According to DFT-HSE06, the neutral point defect Vac_O in a sheet of CaO4Cl2 (28-atom supercell, referenced to the pure elements) (remark: doubtful: it includes the strain energy of another functional's geometry) has a formation enthalpy of 0.15 eV.

At the DFT-r2SCAN level, the neutral point defect Sn_Zn in ZnGa2SnO6 (P-3m1) (40-atom supercell, referenced to the pure elements) (remark: doubtful: two programs disagree under PBEsol) shows a formation enthalpy of 0.12 eV.

According to DFT-HSE06, a neutral Si vacancy (site 1 of 3) in Pt9NiSi5 (I-4m2) (30-atom cell, from the pure elements) (remark: doubtful: it includes the strain energy of another functional's geometry) has a formation enthalpy of 2.49 eV.

According to DFT-HSE06, the neutral point defect Vac_La (12-fold site) in La2Pd5Ge2 (P4/mmm) (36-atom supercell, referenced to the pure elements) (remark: doubtful: it includes the strain energy of another functional's geometry) has a formation enthalpy of 4.55 eV.

At the DFT-r2SCAN level, a neutral Pt interstitial in PtAu2 (I4/mmm) (27-atom cell, Au-rich) (remark: doubtful) shows a formation enthalpy of 5.82 eV.

According to MACE-MPA-0 (machine-learned potential), the neutral point defect Vac_Ir in ScZrIrAg (F-43m) (32-atom supercell, referenced to the pure elements) has a formation enthalpy of 2.94 eV.

At the DFT-HSE06 level, the neutral point defect Vac_Cd in Cd3Sn3WO12 (R3) (38-atom supercell, referenced to the pure elements) shows a formation enthalpy of 5.35 eV.

At the PET-OMAD-S (machine-learned potential) level, the neutral point defect Au_Zn in Zr3PtNiAuZn3 (P3) (27-atom supercell, referenced to the pure elements) shows a formation enthalpy of -0.06 eV.

According to DFT-HSE06, the neutral point defect N_i in CaPtAuAl2 (P4/nmm) (30-atom supercell, referenced to the pure elements) (remark: doubtful: it includes the strain energy of another functional's geometry) has a formation enthalpy of 0.30 eV.

According to r2SCAN+SOC, the neutral point defect Vac_Au (5-fold site) in La2AgAu3Sn4 (P-4m2) (30-atom supercell, referenced to the pure elements) (remark: doubtful: it includes the strain energy of another functional's geometry) has a formation enthalpy of 0.97 eV.

At the DFT-PBEsol level, the neutral point defect B_i in Mg3Y3AuAgCu (P3) (27-atom supercell, referenced to the pure elements) shows a formation enthalpy of 0.95 eV.

According to BEEF-vdW, the neutral point defect Vac_Ga (site 4 of 8) in Ga4PAs3 (P3m1) (48-atom supercell, referenced to the pure elements) (remark: doubtful: it includes the strain energy of another functional's geometry) has a formation enthalpy of 3.89 eV.

According to DFT-r2SCAN, a neutral Cu-on-Al antisite in TiIrCuAl (F-43m) (32-atom cell, from the pure elements) has a formation enthalpy of 1.65 eV.

According to DFT-HSE06, the neutral point defect Vac_In in Mg7In (Fm-3m) (64-atom supercell, Mg-rich conditions) (remark: doubtful: it includes the strain energy of another functional's geometry) has a formation enthalpy of 0.86 eV.

According to DFT-r2SCAN, a neutral Mg-on-Cd antisite (site 1 of 2) in MgCdS2 (P3m1) (32-atom cell, from the pure elements) has a formation enthalpy of -1.75 eV.

According to DFT-r2SCAN, the neutral point defect Vac_Cu in CuFe2Ge2 (Pmma) (30-atom supercell, referenced to the pure elements) (remark: doubtful) has a formation enthalpy of 0.61 eV.

At the DFT-HSE06 level, the neutral point defect Vac_Ge (4-fold site) in La2Pd4InGe3 (P-4m2) (30-atom supercell, referenced to the pure elements) (remark: doubtful: it includes the strain energy of another functional's geometry) shows a formation enthalpy of 1.90 eV.

At the DFT-PBEsol level, the neutral point defect Vac_Rh in Zr3MoRh2 (P4/mmm) (24-atom supercell, referenced to the pure elements) shows a formation enthalpy of 2.56 eV.

At the DFT-PBEsol level, a neutral Cu-on-Zr antisite in ZrTiCu2Si4 (P4mm) (32-atom cell, from the pure elements) shows a formation enthalpy of 3.81 eV.

According to DFT-PBEsol, the neutral point defect Vac_S in La3Se2S (P-3m1) (24-atom supercell, referenced to the pure elements) has a formation enthalpy of 4.93 eV.

According to DFT-HSE06, the neutral point defect In_Rh in IrRhIn2 (P4/mmm) (32-atom supercell, referenced to the pure elements) (remark: doubtful: it includes the strain energy of another functional's geometry) has a formation enthalpy of 2.96 eV.

According to MACE-MPA-0 (machine-learned potential), the neutral point defect O_i in Ga6N2PAs3 (P1) (24-atom supercell, referenced to the pure elements) has a formation enthalpy of -1.97 eV.

At the DFT-HSE06 level, the neutral point defect Y_i in YPd2Si (P63/mmc) (32-atom supercell, referenced to the pure elements) (remark: doubtful: it includes the strain energy of another functional's geometry) shows a formation enthalpy of 1.54 eV.

According to DFT-HSE06, the neutral point defect Vac_Mg (site 2 of 3) in Mg5Y3 (Cmmm) (32-atom supercell, Y-rich conditions) (remark: doubtful: it includes the strain energy of another functional's geometry) has a formation enthalpy of 1.32 eV.

According to PET-OMat-S (machine-learned potential), the neutral point defect Vac_Si (5-fold site) in Ca2Pt4SnSi3 (P-4m2) (30-atom supercell, referenced to the pure elements) has a formation enthalpy of 1.85 eV.

At the DFT-PBEsol level, a neutral Cu interstitial in BaPbZr2O6 (Cm) (30-atom cell, from the pure elements) shows a formation enthalpy of 2.61 eV.

At the DFT-r2SCAN level, the neutral point defect N_i in Zr3IrRh2Zn3 (P31m) (27-atom supercell, referenced to the pure elements) shows a formation enthalpy of -1.31 eV.

According to DFT (LDA), the neutral point defect Bi_Pt in Hf2Pt2InBi (I-42d) (24-atom supercell, referenced to the pure elements) (remark: doubtful: it includes the strain energy of another functional's geometry) has a formation enthalpy of 5.33 eV.

At the DFT (LDA) level, the neutral point defect Vac_B in La5B2N4O2 (P-1) (26-atom supercell, referenced to the pure elements) (remark: doubtful: it includes the strain energy of another functional's geometry) shows a formation enthalpy of 3.52 eV.

At the DFT (LDA) level, a neutral Sb-on-P antisite (site 1 of 2) in In6P2As3Sb (C2) (36-atom cell, from the pure elements) (remark: doubtful: it includes the strain energy of another functional's geometry) shows a formation enthalpy of 0.13 eV.

At the mBEEF level, the neutral point defect Se_S in Mg3CdS2Se2 (Cmm2) (32-atom supercell, referenced to the pure elements) shows a formation enthalpy of 0.37 eV.

At the AM05 level, the neutral point defect Ba_i in Ba2MgB2S6 (C2/m) (33-atom supercell, referenced to the pure elements) (remark: doubtful: it includes the strain energy of another functional's geometry) shows a formation enthalpy of -0.92 eV.